Calculated properties

At the DFT-r2SCAN level, Ir₂RuV in No. 123 shows an average volume per atom of 13.7 Å^3/atom. At the DFT-r2SCAN level, FeGa₃Ge₂Sc₃ in No. 189 shows an average volume per atom of 16.9 Å^3/atom. According to DFT-r2SCAN, ordered Mg₃In₀.₅Al₀.₅ in No. 123 has an average volume per atom of 21.4 Å^3/atom. At the DFT-r2SCAN level, AgBa₂GePd₆ in No. 12 shows an average volume per atom of 22.2 Å^3/atom.